Calculated properties

Compound & Method & Remark & BDE at 0 K [eV] \\
\hline
removal of SiH$_3$ from gaseous SbH$_2$(SiH$_3$) to leave SbH$_2$ & PBE0-D3(BJ)//ωB97X-D3(BJ) & not checked against measurements & 2.44 \\